Task: estimate the DFT (r2SCAN) result for monoclinic Ba₂Sr₃Au₂ intermetallic [C2/m].
Answer: abs(CQ) for Au 125 MHz and frequency of the uppermost Au NQR line 66.2 MHz

Task: estimate the DFT (r2SCAN) result for tetragonal Hf₂Ir₂Sn intermetallic [P4/mbm].
Answer: abs(CQ) for Ir 300 MHz and frequency of the uppermost Ir NQR line 153 MHz